DFT results

Calculations on the (100) surface of IrTaSr (P4/nmm, #129) (6.8-Å-thick slab) with MVS yield a work function of 3.26 eV.
With MS-PBEl, we obtain for neutral antisite Ti on the Co sublattice (site 2 of 3) in Co9WTi2 (R3m, #160) (cell size N_atoms = 36) a density of states within about 0.4 eV of the Fermi level of 0.783 states/eV per atom.